## hydroxylated hexagonal La2O3(0001) at a coverage of 10.0 OH per nm², reaction O-AlEt2* + H2O → O-AlEt(OH)* + C2H6 (co-reactant's ligand exchange; following O-H* + AlEt3 → O-AlEt2* + C2H6; the grafted Al is bonded to one O and one OH of the surface), lateral cell area of 1.20 nm²
r2SCAN+rVV10 results
bond distance of the new Al-O bond in the product state: 1.75 Å
bond distance of the new H-O bond in the product state: 0.97 Å